Si dangling bond back-bonded to one Ge, one O and one Si near the interface of HfO₂/SiO₂ on Si₀.₅Ge₀.₅(001) pseudomorphically strained to Si, 0.4 Å into the Si0.5Ge0.5 from interface 4, the lower (001) face of Si0.5Ge0.5 against SiO2, total charge +1, reaction: Si-H + H on an anion → bare Si + H2 / r2SCAN (remark: one path at one site in one model; the reactants have a lower arrangement; only H's modes are counted; the same calculation in HSE06 missed its lab check) / zero-point correction to the forward barrier (with hydrogen) -0.201 eV / zero-point correction to the forward barrier (with deuterium) -0.142 eV / zero-point correction to the reverse barrier (with hydrogen) -0.053 eV / zero-point correction to the reverse barrier (with deuterium) -0.037 eV / zero-point correction to the reaction energy (with hydrogen) -0.148 eV / zero-point correction to the reaction energy (with deuterium) -0.105 eV
Si dangling bond (backed by two Si and one O) near the interface of SiO2 on Si(001) (model 3), 0.7 Å into the Si from interface 2, total charge 0, reaction: Si• + HF → Si-F + H / r2SCAN (remark: one path at one site in one model; a route with other bond changes is lower; the released atom ends up bonded, not free; only H's modes are counted, with one too many at the saddle; not checked against measurements) / zero-point correction to the forward barrier (with hydrogen) -0.120 eV / zero-point correction to the forward barrier (with deuterium) -0.085 eV / zero-point correction to the reverse barrier (with hydrogen) -0.009 eV / zero-point correction to the reverse barrier (with deuterium) -0.006 eV / zero-point correction to the reaction energy (with hydrogen) -0.112 eV / zero-point correction to the reaction energy (with deuterium) -0.079 eV
oxygen vacancy (V_O) close to the interface between amorphous SiO₂ and amorphous InGaZnO₄ (model 2), 2.1 Å into the amorphous InGaZnO4 from interface 2, total charge 0, reaction: the O vacancy + H2 → 2 H on its cations / r2SCAN (remark: one path at one site in one model; the H2 is bound to the site; only H's modes are counted, with one too many at the saddle; not checked against measurements) / zero-point correction to the forward barrier (with hydrogen) -0.077 eV / zero-point correction to the forward barrier (with deuterium) -0.055 eV / zero-point correction to the reverse barrier (with hydrogen) -0.062 eV / zero-point correction to the reverse barrier (with deuterium) -0.044 eV / zero-point correction to the reaction energy (with hydrogen) -0.015 eV / zero-point correction to the reaction energy (with deuterium) -0.011 eV
regular Ga-O bond near the a-HfO₂/a-InGaZn₄O₇ interface, 2.1 Å into the amorphous InGaZn4O7 from interface 1, total charge 0, reaction: Ga-O + H2 → Ga-H + H-O / r2SCAN (remark: one path at one site in one model; the products have a lower arrangement; only H's modes are counted; not checked against measurements) / zero-point correction to the forward barrier (with hydrogen) -0.062 eV / zero-point correction to the forward barrier (with deuterium) -0.044 eV / zero-point correction to the reverse barrier (with hydrogen) -0.115 eV / zero-point correction to the reverse barrier (with deuterium) -0.081 eV / zero-point correction to the reaction energy (with hydrogen) 0.053 eV / zero-point correction to the reaction energy (with deuterium) 0.037 eV
regular B-N bond near the interface of h-BN on monolayer WSe2, 1.9 Å into the h-BN from interface 1, total charge 0, reaction: among the atoms of B-N + H2, a step that breaks H-H and forms B-H and N-H / r²SCAN+rVV10 (remark: one path at one site in one model; a more direct path may be much lower; may include a change elsewhere in the stack; only H's modes are counted; not checked against measurements) / zero-point correction to the forward barrier (with hydrogen) 0.014 eV / zero-point correction to the forward barrier (with deuterium) 0.010 eV / zero-point correction to the reverse barrier (with hydrogen) -0.155 eV / zero-point correction to the reverse barrier (with deuterium) -0.110 eV / zero-point correction to the reaction energy (with hydrogen) 0.169 eV / zero-point correction to the reaction energy (with deuterium) 0.120 eV
normal O site near the interface of an amorphous HfO₂ film on amorphous InGaZnO₄, 0.1 Å into the amorphous InGaZnO4 from interface 2, total charge +1, reaction: O-H → H on another O, sought towards the channel's middle / r2SCAN (remark: one path at one site in one model; only H's modes are counted; not checked against measurements) / zero-point correction to the forward barrier (with hydrogen) -0.027 eV / zero-point correction to the forward barrier (with deuterium) -0.019 eV / zero-point correction to the reverse barrier (with hydrogen) -0.031 eV / zero-point correction to the reverse barrier (with deuterium) -0.022 eV / zero-point correction to the reaction energy (with hydrogen) 0.004 eV / zero-point correction to the reaction energy (with deuterium) 0.003 eV
a Si dangling bond (backed by two O and one Ge) near the interface of SiO2 on Ge(001), 1.1 Å into the amorphous SiO2 from interface 2, total charge 0, reaction: Si• + H2O → Si-OH + H / r2SCAN (remark: one path at one site in one model; the released atom ends up bonded, not free; the start was held apart, and is no minimum; more than one step, with one saddle converged; the path dips below its start; only H's modes are counted; not checked against measurements) / zero-point correction to the forward barrier (with hydrogen) -0.258 eV / zero-point correction to the forward barrier (with deuterium) -0.182 eV / zero-point correction to the reverse barrier (with hydrogen) -0.119 eV / zero-point correction to the reverse barrier (with deuterium) -0.084 eV / zero-point correction to the reaction energy (with hydrogen) -0.139 eV / zero-point correction to the reaction energy (with deuterium) -0.098 eV
unsaturated bond on a Ga atom bonded to three N atoms, close to the interface of SiO₂ on the polar faces of GaN, 0.7 Å into the GaN from interface 1, the Ga face, (0001), of GaN against SiO2, total charge 0, reaction: Ga-H + HF → Ga-F + H2 / r2SCAN (remark: one path at one site in one model; the H2 is bound to the site; an end point may not be fully relaxed; more than one step, with one saddle converged; the path dips below its end; only H's modes are counted, with one too many at the saddle; not checked against measurements) / zero-point correction to the forward barrier (with hydrogen) -0.021 eV / zero-point correction to the forward barrier (with deuterium) -0.015 eV / zero-point correction to the reverse barrier (with hydrogen) 0.057 eV / zero-point correction to the reverse barrier (with deuterium) 0.040 eV / zero-point correction to the reaction energy (with hydrogen) -0.078 eV / zero-point correction to the reaction energy (with deuterium) -0.055 eV
a Ga dangling bond (backed by three N) near the interface of SiO2 on the polar faces of Al0.25Ga0.75N, 0.6 Å into the Al0.25Ga0.75N from interface 1, the metal face, (0001), of Al0.25Ga0.75N against SiO2, total charge 0, reaction: Ga• + HCl → Ga-Cl + H / r2SCAN (remark: one path at one site in one model; the released atom ends up bonded, not free; an end point may not be fully relaxed; may include a change elsewhere in the stack; more than one step, with one saddle converged; the path dips below its start; only H's modes are counted; not checked against measurements) / zero-point correction to the forward barrier (with hydrogen) -0.137 eV / zero-point correction to the forward barrier (with deuterium) -0.097 eV / zero-point correction to the reverse barrier (with hydrogen) -0.198 eV / zero-point correction to the reverse barrier (with deuterium) -0.140 eV / zero-point correction to the reaction energy (with hydrogen) 0.061 eV / zero-point correction to the reaction energy (with deuterium) 0.043 eV
regular Hf-O bond near the a-HfO₂/a-In₂O₃ interface, 1.5 Å into the amorphous HfO2 from interface 2, total charge 0, reaction: Hf-O + H2O → Hf-OH + H-O / r2SCAN (remark: one path at one site in one model; the bonds that change differ from those named; only H's modes are counted, with one too many at the saddle; not checked against measurements) / zero-point correction to the forward barrier (with hydrogen) 0.008 eV / zero-point correction to the forward barrier (with deuterium) 0.005 eV / zero-point correction to the reverse barrier (with hydrogen) -0.004 eV / zero-point correction to the reverse barrier (with deuterium) -0.003 eV / zero-point correction to the reaction energy (with hydrogen) 0.012 eV / zero-point correction to the reaction energy (with deuterium) 0.009 eV
unsaturated bond on a Ga atom bonded to three N atoms, close to the interface of Si₃N₄ on the polar faces of GaN, 0.6 Å into the GaN from interface 1, the Ga face, (0001), of GaN against Si3N4, total charge 0, reaction: Ga• + H2 → Ga-H + H / r2SCAN (remark: one path at one site in one model; a route with other bond changes is lower; the released atom ends up bonded, not free; an end point may not be fully relaxed; only H's modes are counted; not checked against measurements) / zero-point correction to the forward barrier (with hydrogen) -0.111 eV / zero-point correction to the forward barrier (with deuterium) -0.078 eV / zero-point correction to the reverse barrier (with hydrogen) -0.115 eV / zero-point correction to the reverse barrier (with deuterium) -0.081 eV / zero-point correction to the reaction energy (with hydrogen) 0.005 eV / zero-point correction to the reaction energy (with deuterium) 0.003 eV
Si₀.₅Ge₀.₅(001)/SiO₂ interface with Si₀.₅Ge₀.₅ pseudomorphically strained to Si, Si dangling bond (backed by two Si and one Ge, a model of the Pb1 centre) near the interface, 1.0 Å into the Si0.5Ge0.5 from interface 1, total charge +1, reaction: Si-H + H on an anion → bare Si + H2 / r2SCAN (remark: one path at one site in one model; the reactants have a lower arrangement; the products have a lower arrangement; a lower spin state wasn't relaxed; only H's modes are counted; the same calculation in HSE06 missed its lab check) / zero-point correction to the forward barrier (with hydrogen) -0.114 eV / zero-point correction to the forward barrier (with deuterium) -0.081 eV / zero-point correction to the reverse barrier (with hydrogen) 0.001 eV / zero-point correction to the reverse barrier (with deuterium) 0.001 eV / zero-point correction to the reaction energy (with hydrogen) -0.116 eV / zero-point correction to the reaction energy (with deuterium) -0.082 eV
a Si dangling bond (backed by three Si) near the interface of SiO2 on Si0.75Ge0.25(001) strained to Si, 0.8 Å into the Si0.75Ge0.25 from interface 2, total charge 0, reaction: Si• + H2 → Si-H + H / r2SCAN (remark: one path at one site in one model; the released atom ends up bonded, not free; an end point may not be fully relaxed; the path dips below its end; only H's modes are counted; the same calculation in HSE06 missed its lab check) / zero-point correction to the forward barrier (with hydrogen) -0.112 eV / zero-point correction to the forward barrier (with deuterium) -0.079 eV / zero-point correction to the reverse barrier (with hydrogen) -0.122 eV / zero-point correction to the reverse barrier (with deuterium) -0.087 eV / zero-point correction to the reaction energy (with hydrogen) 0.010 eV / zero-point correction to the reaction energy (with deuterium) 0.007 eV
undercoordinated In with one dangling bond, two bonds to P and one to O near the interface of Al₂O₃-capped, In-terminated InP(001), 0.4 Å into the InP from interface 2, the lower cation-terminated (001) face of InP against Al2O3, total charge 0, reaction: In• + H2O → In-OH + H / r2SCAN (remark: one path at one site in one model; the released atom ends up bonded, not free; the reactants have a lower arrangement; the products have a lower arrangement; only H's modes are counted; not checked against measurements) / zero-point correction to the forward barrier (with hydrogen) -0.228 eV / zero-point correction to the forward barrier (with deuterium) -0.161 eV / zero-point correction to the reverse barrier (with hydrogen) -0.083 eV / zero-point correction to the reverse barrier (with deuterium) -0.059 eV / zero-point correction to the reaction energy (with hydrogen) -0.145 eV / zero-point correction to the reaction energy (with deuterium) -0.103 eV
near-interface sulfur vacancy in the hBN/monolayer MoS₂ heterostructure, 1.5 Å into the monolayer MoS2 from interface 1, total charge +1, reaction: H in the S vacancy → the vacancy + H on a nearby anion / r²SCAN+rVV10 (remark: one path at one site in one model; may include a change elsewhere in the stack; only H's modes are counted; not checked against measurements) / zero-point correction to the forward barrier (with hydrogen) 0.008 eV / zero-point correction to the forward barrier (with deuterium) 0.006 eV / zero-point correction to the reverse barrier (with hydrogen) -0.129 eV / zero-point correction to the reverse barrier (with deuterium) -0.091 eV / zero-point correction to the reaction energy (with hydrogen) 0.137 eV / zero-point correction to the reaction energy (with deuterium) 0.097 eV
an O vacancy near the interface of Al2O3 on 4H-SiC(0001), 0.8 Å into the amorphous Al2O3 from interface 1, the Si face, (0001), of 4H-SiC against Al2O3, total charge +1, reaction: H in the O vacancy → the vacancy + H on a nearby anion / r2SCAN (remark: one path at one site in one model; the products have a lower arrangement; only H's modes are counted; not checked against measurements) / zero-point correction to the forward barrier (with hydrogen) -0.071 eV / zero-point correction to the forward barrier (with deuterium) -0.050 eV / zero-point correction to the reverse barrier (with hydrogen) -0.151 eV / zero-point correction to the reverse barrier (with deuterium) -0.107 eV / zero-point correction to the reaction energy (with hydrogen) 0.080 eV / zero-point correction to the reaction energy (with deuterium) 0.057 eV